Simulation summary

formula	space group	system	method	remark	result
magnesium aluminum oxide spinel	-	Na<sub>Mg</sub> center	DD-RSH-CAM	a lower state may be missing; a further charge may be stable; this method missed its lab check	lowest stable charge state q -1 e
amorphous Ga2O3	-	O atom (neighbours Ga at 1.84 Å (which has 4 O), Ga at 1.96 Å (5 O), Ga at 2.04 Å (4 O); 2.48 Å from the defect) at an O vacancy (charge 0; the missing O was bonded to 3 Ga; nearest metals Ga at 1.4 Å, Ga at 1.6 Å, Ga at 2.1 Å, Ga at 3.0 Å and Ga at 3.4 Å)	r2SCAN with half a core hole	such values missed their lab check; a learned potential made the glass	O K-edge onset energy relative to that of the same atom in the defect-free cell -0.76 eV; O K-edge absorption centroid shift relative to the same atom without the defect -0.42 eV
(2×1)-reconstructed Si(100) carrying one H on every dimer atom	-	etch step Cl2(g) → Cl (on a further Si) + Cl (on the site's own Si and its neighbour Si), with the surface's Si-Si (the named bond) parted (the first reaction of Cl2 near the Si-Si dimer bond of (*Si)2(*SiH)SiCl), surface unit cell of 1.18 nm²	transition-state theory on RPBE//r2SCAN+rVV10	r2SCAN+rVV10 missed its lab check on barriers; another bond may react more easily	log10 of the rate in s⁻¹ at which a free site reacts over the barrier with the gas at 1 Torr, 25 °C -8.8; log10 of the rate in s⁻¹ at which a free site reacts over the barrier with the gas at 1 Torr, 250 °C -3.9; log10 of the rate in s⁻¹ at which a free site reacts over the barrier with the gas at 1 Torr, 600 °C -1.1
Ti on Hf's site in a stack of monoclinic HfO2(010) between TiN(001) electrodes	-	3.3 Å from the electrode's outer plane at interface 1, in the monoclinic HfO2, at a site bonded to 7 O, 9.4×10¹³ per cm²	LAK	one site in one model; includes another atom's leaving its site; includes a wider rearrangement of the stack; not checked against measurements	formation energy at the electrode's Fermi level (against hcp Ti and hcp Hf) 0.87 eV
gaseous NH2I	-	name: iodoamine	B2GP-PLYP-D3(BJ)//ωB97X-D3(BJ)	not checked against measurements	adiabatic ionization potential 8.87 eV; vertical EA 0.06 eV; adiabatic EA with the anion optimized to a complex of weakly interacting fragments 1.51 eV; vertical detachment energy of the anion (weakly bound fragments) 3.29 eV
the reaction Cu(CF3C(O)CC(CF3)O)(hfac)* → Cu(hfac)* + CF3C(O)CC(CF3)O* on Al-terminated θ-CuAl2(001)	-	hfac: hexafluoroacetylacetonate	rev-vdW-DF2	this method missed its lab check; the saddle has no imaginary mode on a rigid slab; the surface itself rearranges; further bonds break past the saddle	activation energy from the adsorbed reactant 0.74 eV
the reaction Al(C2H5)3Cl* → Al(C2H5)3* + Cl* on Al/Ir-terminated IrAl(110)	-	-	RPBE//rev-vdW-DF2	this method puts whole depositions too far uphill; a bond is so stretched that an adsorbate may be little more than its pieces	reaction energy with each species adsorbed separately -0.48 eV
bare Ru(0001) versus amorphous Si<sub>3</sub>N<sub>4</sub> with surface densities of 4.3 nm⁻² NH<sub>2</sub> and 4.3 nm⁻² NH	-	initial uptake of bis(ethylcyclopentadienyl)ruthenium after the inhibitor 1,3-dimethylimidazol-2-ylidene (100 Pa; a full layer wherever it stays), under 10 Pa of precursor	transition-state theory on optB88-vdW//r2SCAN+rVV10 (no better than guessing on published processes)	r2SCAN+rVV10 missed its lab check on sticking probabilities; first steps on ideal surfaces, not a film's selectivity; one patch of a glass that a learned potential made; the slab has a lower form; this approach missed its lab check on selectivity; uptake on Ru(0001) is rough; uptake on Si3N4 is rough	log10[uptake rate on Ru(0001) / uptake rate on Si<sub>3</sub>N<sub>4</sub>] at 150 °C -9.9; log10[uptake rate on Ru(0001) / uptake rate on Si<sub>3</sub>N<sub>4</sub>] at 250 °C -8.0; log10[uptake rate on Ru(0001) / uptake rate on Si<sub>3</sub>N<sub>4</sub>] at 350 °C -6.7
gaseous SnCl2Br	-	name: bromodichlorotin	B2GP-PLYP-D3(BJ)//ωB97X-D3(BJ)	not checked against measurements	vertical ionization potential 9.38 eV; adiabatic ionization potential 8.52 eV; vertical EA 3.34 eV; EA_adiab 4.10 eV; vertical detachment energy of the anion 4.52 eV
cubic tungsten (W)	Im-3m	H bound to a monovacancy	DFT (r2SCAN)	not checked against measurements; it has a very soft mode at the vacancy, so its vibrations are rough	base-10 logarithm of the number of vacancies per host atom needed to bind half of the hydrogen atoms at 100 °C -19.5; base-10 logarithm of the number of vacancies per host atom needed to bind half of the hydrogen atoms at 400 °C -11.3; base-10 logarithm of the number of vacancies per host atom needed to bind half of the hydrogen atoms at 800 °C -7.5
amorphous In-Ga-Zn oxide (In:Ga:Zn = 1:3:2)	-	O atom (bonded to 2 Ga and 1 Zn; 3.98 Å from the defect) at interstitial H (charge -1; as a hydroxyl; nearest metals Zn at 2.3 Å, Ga at 2.4 Å, Ga at 2.4 Å, In at 2.8 Å and In at 3.2 Å)	DFT (r2SCAN)	not checked against measurements; a learned potential made the glass; metals trap two of the electrons, and in HSE06 such forms are almost never as stable as charge +1; includes a lasting rearrangement of the glass; without the cell's charged background, about 0.2 eV higher per unit of positive charge; with the core hole its sign may differ	initial-state O 1s core-level binding energy shift relative to the O average in the defect-free film -0.18 eV; initial-state ΔBE(O 1s) vs. the same atom without the defect -0.14 eV
the 180° domain wall on (010) in polar orthorhombic (Pca21) ZrO2	-	with the tetragonal pattern reversed and the polar layers in register, which is locally Pbca, at -1% biaxial strain across the polar axis	LDA on r2SCAN+rVV10 geometries	not checked against measurements	E<sub>DW</sub> -40.8 mJ/m²; energy barrier for collective wall migration by one step (O remains in its cation tetrahedron) 400.2 mJ/m²
polar orthorhombic (Pca21) HfO2 with Er on 6.25% of the cation sites and compensating vacancies on 1.56% of the O sites	-	(111) film at +2% biaxial strain, one quasi-random Hf30Er2O63 cell, single domain, axis 1 the long one and 3 along the polarization as counted from fluorite	DFT (PBEsol)	not checked against measurements	elastic modulus C44 77 GPa; elastic modulus C55 56 GPa; elastic modulus C66 99 GPa
reaction Co(iPr-amd)2* → Co(CH3CH(CH2)NC(CH3)NCH(CH3)CH3)(iPr-amd)* + H* on Al/Co-terminated CoAl(110)	-	iPr-amd: N,N'-diisopropylacetamidinate	harmonic transition-state theory on RPBE//rev-vdW-DF2	may be bound too weakly, as this method favours another spin	log10 of the backward rate constant in site⁻¹ s⁻¹ at 300 °C and unit coverages -5.3; reactive sticking coefficient at 300 °C (log10) -29.6
a-InGaZnO<sub>4</sub> obtained at a quenching rate of 3 K ps⁻¹	-	O atom (bonded to 2 In and 1 Ga; 3.39 Å from the defect) at an O vacancy (charge +2; the missing O was bonded to 2 In and 1 Zn; nearest metals In at 2.2 Å, Zn at 2.5 Å, Ga at 2.9 Å, In at 3.4 Å and Zn at 3.5 Å)	HSE06 on r2SCAN geometries	such values missed their lab check; a learned potential made the glass; the sign means little, as η is near 1	¹⁷O quadrupole coupling C_Q (eQV_zz/h) -4.26 MHz
pristine cobalt (0001) substrate	-	C atom (in C6H15NSi; bonded to H, N and 2 C; one of 2 alike) of reacted SiH3(NiPr2) (split into C6H15NSi (on Co) and 2 × H (on Co)), adsorbate coverage of 1.19 per nm²	PBEsol ΔSCF on r2SCAN+rVV10 geometries	not checked against measurements; other products may be lower; the hole is probably overscreened in this small cell	core-level C 1s binding-energy shift (relative to C bonded to H, N and 2 C in gaseous SiH3(NiPr2), after adding the adsorbate-free surface's work function) -0.39 eV
H2O adsorbed on β-Si3N4(10-10) with 4.5 NH2 and 4.5 NH per nm²	-	coverage 0.76 per nm², intact	RPA@PBEsol//r2SCAN+rVV10	not checked against measurements	ΔE<sub>ads</sub> (negative means binding) -0.44 eV
the reaction CoH(PF3)4(g) + 3 SiH2Cl2(g) → CoSi(s) + 2 SiHCl3(g) + 4 PF3(g) + 5/2 H2(g)	-	-	optB88-vdW//rev-vdW-DF2	this method missed its lab check, putting depositions too far uphill	reaction energy (electronic) 0.83 eV; reaction free energy ΔG(T = 200 °C, p<sub>i</sub> = 1 bar for each gas) -2.48 eV; reaction free energy ΔG(T = 300 °C, p<sub>i</sub> = 1 bar for each gas) -3.09 eV; reaction free energy ΔG(T = 400 °C, p<sub>i</sub> = 1 bar for each gas) -3.70 eV
gaseous Mo(CO)4(N2)	-	name: tetracarbonyl(dinitrogen)molybdenum	binary-encounter-Bethe (BEB) theory on Hartree-Fock orbitals with an ωB97M-V threshold	not checked against measurements; its ionization threshold is unsure; Hartree-Fock's electronic state may differ from DFT's	k<sub>iz</sub> (Maxwellian, T<sub>e</sub> = 2 eV) 9.5e-16 m³/s; k<sub>iz</sub> (Maxwellian, T<sub>e</sub> = 3 eV) 5.2e-15 m³/s; k<sub>iz</sub> (Maxwellian, T<sub>e</sub> = 5 eV) 2.6e-14 m³/s; k<sub>iz</sub> (Maxwellian, T<sub>e</sub> = 10 eV) 1.2e-13 m³/s
gaseous SiCl3(PMe3)	-	name: trichloro(trimethylphosphine)silicon	ωB97M-V//ωB97X-D3(BJ)	not checked against measurements	adiabatic EA with the anion optimized to a complex of weakly interacting fragments 2.69 eV
2H-aluminum nitride	-	W<sub>i</sub> center, charge state q = 0	hybrid DFT (HSE06)	from a small supercell, whose images affect the defect strongly	W–N distance to the 3 nearest N neighbors 2.19 Å; harmonic tungsten–nitrogen stretch constant for the 3 closest nitrogen atoms 14.5 eV/Å²; W–Al distance to the 3 nearest Al neighbors 2.28 Å; harmonic tungsten–aluminum stretch constant for the 3 closest aluminum atoms 16.2 eV/Å²; distance from W to each of its 4th through 6th closest N neighbors 2.32 Å; radial spring constant between tungsten and the 4th to 6th closest nitrogen atoms 6.2 eV/Å²
clean (0001) surface of ruthenium	-	reaction Ru(cymene)(chd) → C16H21Ru* + H* (by C-H scission; Ru(cymene)(chd) = (1,3-cyclohexadiene)(p-cymene)ruthenium), 1.01 nm² supercell, gas pressure 10 Pa	transition-state theory on r2SCAN+rVV10	this method missed its lab check on sticking probabilities; a higher saddle may lie on the way; crowded by its periodic images; with estimated vibrations	log10 of the back-reaction rate constant in s⁻¹ at 250 °C 3.5; log10 of the reactive sticking probability at 250 °C 0.0
reaction of adsorbed Ir(CH<sub>2</sub>CHCH<sub>2</sub>) with adsorbed O to give adsorbed Ir and adsorbed CH<sub>2</sub>CH(CH<sub>2</sub>)O on the (111) surface of iridium	-	-	r2SCAN+rVV10//rev-vdW-DF2	this method puts whole depositions too far uphill	reaction energy with each species adsorbed separately 1.02 eV
gas-phase reaction TaH(OMe)4 → Ta(OMe)3 + MeOH	-	-	transition-state theory on CCSD(T)//PBE0-D3(BJ)	not checked against measurements; the saddle lies below the separated products	log10[k∞(200 °C)/s⁻¹] -11.7; log10[k∞(300 °C)/s⁻¹] -7.2; log10[k∞(400 °C)/s⁻¹] -4.1
one Br atom on free-standing graphene with a six-atom hole (one ring) whose 6 rim atoms are replaced by N	-	-	r2SCAN+rVV10	may not be converged; the atom probably desorbs more easily than it passes	zero-point correction to the barrier to pass through the sheet from where it lands 0.00 eV
a-InGaO (In:Ga = 3:1)	-	O atom (bonded to 4 In; 3.37 Å from the defect) at interstitial H (charge -1; as a hydroxyl; nearest metals Ga at 2.5 Å, Ga at 2.5 Å, In at 2.5 Å, In at 2.6 Å and In at 2.7 Å)	LAK on r2SCAN geometries	such values missed their lab check; a learned potential made the glass; metals trap two of the electrons, and in HSE06 such forms are almost never as stable as charge +1	¹⁷O quadrupole coupling C_Q (eQV_zz/h) -1.62 MHz
SiBrCl<sub>3</sub>_ads → SiCl<sub>3</sub>_ads + Br_ads on silicon-terminated TaSi<sub>2</sub>(10-12)	-	-	optB88-vdW//rev-vdW-DF2	the same calculation in rev-vdW-DF2 missed its lab check	activation energy from the adsorbed reactant 0.44 eV; transition-state energy relative to the gas-phase reactant -0.12 eV
sphalerite zinc telluride	-	Sb<sub>Zn</sub> center, chemical potentials referenced to the elemental phases	rev-vdW-DF2 with HSE06 band edges	not checked against measurements	formation energy with the Fermi level at midgap 2.56 eV; energetically most favorable charge state, Fermi level halfway between VBM and CBM 1 e
a-In–Ga–Zn–O with cation ratio In:Ga:Zn = 10:1:1	-	O atom (bonded to 5 In; to 4 In without the defect; 2.43 Å from the defect) at an O vacancy (charge +2; the missing O was bonded to 3 In; nearest metals In at 1.7 Å, In at 2.3 Å, In at 2.4 Å, In at 3.1 Å and In at 3.3 Å)	DFT (r2SCAN)	not checked against measurements; a learned potential made the glass; includes a lasting rearrangement of the glass; without the cell's charged background, about 0.2 eV higher per unit of positive charge; with the core hole its sign may differ	initial-state O 1s core-level binding energy shift relative to the O average in the defect-free film 0.15 eV; initial-state ΔBE(O 1s) vs. the same atom without the defect 0.00 eV
Mo(C<sub>2</sub>H<sub>5</sub>)I<sub>3</sub>* on Mo(110)	-	-	r2SCAN+rVV10//rev-vdW-DF2	the same calculation in rev-vdW-DF2 missed its lab check; some starts fell apart, so it may be short-lived	formation energy relative to Mo(s), CH<sub>4</sub>(g), HI(g) and H<sub>2</sub>(g) -6.00 eV
the transition state of the gas-phase abstraction Al(C2H5)3 + OH → Al(C2H4)(C2H5)2 + H2O	-	doublet path	ωB97X-D3(BJ)	-	distance between the C and H atoms of the bond being broken 1.40 Å; MBO of the breaking C–H bond 0.52; forming O–H bond length 1.25 Å; Mayer bond order of the forming O-H bond 0.42
fluorinated α-Al<sub>2</sub>O<sub>3</sub> (0001) surface with an F coverage of 10.2 nm⁻²	-	reaction AlH* + F* + H2(g) → AlH2* + HF(g) at a top Al atom (originally bonded to 3 F and 3 O), on a reconstructed surface, cell area 1.37 nm²	RPBE//r2SCAN+rVV10	not checked against measurements; a state may be metastable; the starting site has a lower form; the surface has many rebuilt forms, and lower ones may exist	ΔE<sub>uptake</sub> of the ligand 2.09 eV